Simulation summary

Formula & Space group & System & Theory & Density of states N(E) averaged over approximately E_F ± 0.4 eV [states/eV per atom] \\
\hline
In3Zn4Sr2Ge & C222, No. 21 & Pb(In) defect (4-fold site), 1 in 9 & r2SCAN & 0.352 \\